Calculated properties

Crystal; Symmetry; Functional; Theoretical band-gap energy [eV]
orthorhombic Ba4Ti3O10 (barium titanium oxide); Fmm2, No. 42; GW (G₀W₀@r²SCAN); 4.12
trigonal EuNiSbH; P3m1, No. 156; HSE; 0.00